| crystal | space group | system | theory | calculated bandgap energy [eV] |
|---|---|---|---|---|
| Y2FeCoGe4 | C2 | +2.25% biaxial strain in the (001) plane, other dimensions held | HSE06 | 0.00 |
| BaMgAg2V2O8 | P-3 | +1.6% uniaxial strain along [0001], other dimensions held | PBE0 | 5.05 |
| antifluorite K2O | Fm-3m | - | HSE06 | 3.09 |
| intermetallic CaMgAg2Au3 | #5 | - | HSE12s | 0.00 |